Calculated properties

r2SCAN+rVV10 run on rhombohedral Sr3Ca3SiS8 [R-3m] finished: mean electron effective mass = 0.39 electron masses
PBEsol run on CsKIn2O2 [Cm] finished: mean electron effective mass = 0.44 electron masses
mBJ run on trigonal SrSnTeO6 [P312] finished: mean electron effective mass = 0.61 electron masses
r²SCAN run on orthorhombic Ba4SiGeO8 [Pmn21] finished: mean electron effective mass = 0.48 electron masses
PBEsol run on In2GaAl3N6 [P31m] finished: mean electron effective mass = 0.18 electron masses
r²SCAN run on tetragonal MgAg2SnS4 [P-42m] finished: mean electron effective mass = 0.20 electron masses
PBEsol+D3(BJ) run on Ba2HfSe4 [I4/mmm] finished: mean electron effective mass = 0.17 electron masses
PBEsol run on CaHgF4 [P4/nmm], 2 + 2 superlattice finished: mean electron effective mass = 0.51 electron masses
MS1 run on cubic CsRbSe [F-43m] finished: mean electron effective mass = 0.36 electron masses
HSE06 run on monoclinic Rb3La3S3Te2Se [Cm] (remark: doubtful) finished: mean electron effective mass = 0.59 electron masses
LDA run on monoclinic Mg3ZnGe2O8 [Cm] finished: mean electron effective mass = 0.30 electron masses
PBEsol+D3 run on tetragonal Rb2NaAuO [P4/mmm] finished: mean electron effective mass = 0.31 electron masses
LDA+U run on CsFeF6 [R-3m] finished: mean electron effective mass = 3.21 electron masses
PBEsol run on orthorhombic Na4Ag2PSb [Amm2] (remark: doubtful) finished: mean electron effective mass = 0.27 electron masses
HSE06+D3(BJ) run on tetragonal SiGe3S8 [I-42m] finished: mean electron effective mass = 0.33 electron masses
r2SCAN+D3(BJ) run on AuAlS2 [P42/m] finished: mean electron effective mass = 0.50 electron masses
r²SCAN run on monoclinic K4BaSnSe2Te2 [Pm] finished: mean electron effective mass = 0.79 electron masses
LDA run on InIBr2 [Cm] (remark: doubtful) finished: mean electron effective mass = 0.29 electron masses
r²SCAN run on monoclinic Cs2RbKF4 [P2/m] finished: mean electron effective mass = 0.45 electron masses
r²SCAN run on cubic Fr2LuAgBr6 [Fm-3m] finished: mean electron effective mass = 0.28 electron masses
PBEsol run on cubic TaPtTl [F-43m] finished: mean electron effective mass = 0.70 electron masses
r²SCAN run on monoclinic Ag2TlInI4 [P2/m] (remark: doubtful) finished: mean electron effective mass = 0.30 electron masses
PBEsol run on rhombohedral RbScTe2 [R-3m] finished: mean electron effective mass = 0.56 electron masses
PBEsol run on monoclinic Ba3Sr3O2S4 [Cm] (remark: doubtful) finished: mean electron effective mass = 0.46 electron masses